DFT results

Compound, Space group, Case, Functional, Remark, E_form [eV]
CaMgSi, Pnma, "neutral Mg-on-Si antisite, 24-atom cell, from the pure elements", PBE+D3, doubtful: it includes the strain energy of another functional's geometry, 2.31
InGa2N3, P3m1, "neutral N vacancy (site 2 of 6), 36-atom cell, from the pure elements", PET-OMat-S (machine-learned potential), -, 2.77
CsAlBr4, Pnma, "neutral Br interstitial, 24-atom cell, from the pure elements", PBE, -, 0.72
TaVN2, "P3, no. 143", "neutral antisite Ta on the vanadium sublattice (site 1 of 3), 36-atom cell, from the pure elements", r2SCAN, -, -0.30
NiAs-type AlAs, P63/mmc, "neutral As vacancy, 72-atom cell, As-rich", r2SCAN, doubtful, 1.30
germanium nitride (Ge3N4), "P31c, no. 159", "neutral N self-interstitial, 28-atom cell, Ge-rich", r2SCAN+rVV10, doubtful: it includes the strain energy of another functional's geometry, 4.30
Sc4GaN5, "R-3m, no. 166", "neutral Ga vacancy, 40-atom cell, from the pure elements", PET-OMat-S (machine-learned potential), -, 5.43
hexagonal nickel selenide, "P63/mmc, no. 194", "neutral Se vacancy, 32-atom cell, Ni-rich", PBEsol, -, 0.94
TaMoS2Te2, "P-6m2, no. 187", "neutral Te vacancy, 24-atom cell, from the pure elements", rev-vdW-DF2, -, 0.75
Si4Ge3C, "P-43m, no. 215", "neutral Si vacancy, 32-atom cell, from the pure elements", LDA, -, 1.46
TiPt2S2Se4, P3m1, "neutral Se-on-Pt antisite (next to 3 S and 3 Se), 36-atom cell, from the pure elements", PBE+D3(BJ), -, 1.75
SrMg2N2, P-3m1, "neutral Sr interstitial, 30-atom cell, from the pure elements", PBEsol, doubtful: it includes the strain energy of another functional's geometry, 6.15
Cd2TeSe, P-4m2, "neutral Se vacancy, 32-atom cell, from the pure elements", PBE+D3, -, 2.67
K3Au3Sb2, R-3m, "neutral Sb vacancy, 32-atom cell, from the pure elements", PBEsol, doubtful, 1.85
Cd3ZnS2Se2, "P3m1, no. 156", "neutral Se vacancy (next to 4 Cd), 32-atom cell, from the pure elements", r2SCAN, -, 2.75
Sn4As3, R-3m, "neutral Sn interstitial, 28-atom cell, Sn-rich", LAK, doubtful: it includes the strain energy of another functional's geometry, 3.24
Na2CoAlO4, C2/m, "neutral O vacancy (next to 2 Al and 1 Co), 32-atom cell, from the pure elements", revPBE, doubtful: it includes the strain energy of another functional's geometry, 4.90
NbMo2CN2, "P-6m2, no. 187", "neutral C self-interstitial, 24-atom cell, from the pure elements", PBEsol, -, 5.69
Ca3PI3, I4132, "neutral Cu interstitial, 28-atom cell, from the pure elements", rVV10, doubtful: it includes the strain energy of another functional's geometry, 2.15
HfTiO4, P21, "neutral O vacancy (site 4 of 4), 24-atom cell, from the pure elements", r2SCAN, doubtful: it includes the strain energy of another functional's geometry, 5.49
silver tetrafluoroaurate (AgAuF4), "I4/mcm, no. 140", "neutral F vacancy, 24-atom cell, from the pure elements", SevenNet-l3i5 (machine-learned potential), -, 2.34
Bi2Te2Se, -, "neutral antisite Te on the Se sublattice in a sheet, under -1% of biaxial strain in its plane, 35-atom cell, from the pure elements", LDA, doubtful: it includes the strain energy of another functional's geometry, 0.58
FeSi-type cobalt monosilicide, -, "neutral Si vacancy, 32-atom cell, Co-rich", PBE, -, 1.38
Zr2Ta5C7, "C2/m, no. 12", "neutral Zr vacancy, 28-atom cell, from the pure elements", r2SCAN, -, 5.27
LaAu2, "Imma, no. 74", "neutral Au vacancy, 24-atom cell, La-rich", PBE, -, -0.01
disilicon dinitride oxide (Si2N2O), "Cmc21, no. 36", "neutral Si vacancy, 30-atom cell, from the pure elements", MACE-MPA-0 (machine-learned potential), -, 12.09
SnSi5C6, "Cm, no. 8", "neutral C self-interstitial, 24-atom cell, from the pure elements", PW91, doubtful: it includes the strain energy of another functional's geometry, 5.36
Ca4In4SbAs3, "R3m, no. 160", "neutral As vacancy, 24-atom cell, from the pure elements", PBEsol, -, 2.24
Zr3TiC4, "Pm-3m, no. 221", "neutral Zr vacancy, 32-atom cell, from the pure elements", SevenNet-0 (machine-learned potential), -, 8.34
SnCSi14, "P-42m, no. 111", "neutral Si vacancy (site 5 of 5), 32-atom cell, from the pure elements", MACE-MPA-0 (machine-learned potential), -, 1.35
HfPtSi, Pnma, "neutral Pt-on-Si antisite, 24-atom cell, from the pure elements", PBE, -, 1.24
MgCdZn2S4, "Pm, no. 6", "neutral S vacancy (next to 1 Cd, 2 Mg and 1 Zn), 32-atom cell, from the pure elements", PBEsol, doubtful: it includes the strain energy of another functional's geometry, 3.67